Calculated properties

At the r2SCAN level, ordered Ga<sub>0.25</sub>In<sub>0.75</sub>As (Pmn2<sub>1</sub>, #31) (remark: without LO-TO splitting) shows a top zone-centre optical mode of 245 cm-1.
At the vdW-DF3-opt1 level, Pd<sub>4</sub>Au (Immm, #71) (+1.5% biaxial strain in the (010) plane) shows a density of states N(E) averaged over approximately E<sub>F</sub> ± 0.2 eV of 1.809 states/eV per atom.
At the N12-SX level, Ba2AlNbO6 (Fm-3m) shows a calculated bandgap of 4.76 eV.
At the PET-OMAD-S (machine-learned potential) level, Pb<sub>2</sub>Zn<sub>2</sub>S<sub>3</sub>Se (R3m, #160) shows a volume per atom of 26.3 Å³/atom.
According to r²SCAN+rVV10, ZrPtS2Te2 (P3m1) has a C<sub>44</sub> of 7.20 GPa and a Hill-averaged Poisson ratio of 0.277.
At the PET-OMat-S (machine-learned potential) level, Ti6Mo2Cu3Ni (I4mm) shows a formation energy per atom of -0.15 eV/atom.
At the HSE06 level, B20 PtAl (P2<sub>1</sub>3, #198) (-0.8% biaxial strain in the (111) plane) shows a lowest Γ-point phonon frequency excluding acoustic modes (imaginary reported as negative) of 98.65 cm-1.
According to HSE06, BaCaBeSb<sub>2</sub> (Cmc2<sub>1</sub>, #36) (at 1.5 GPa) has a volume per atom of 28.9 Å³/atom.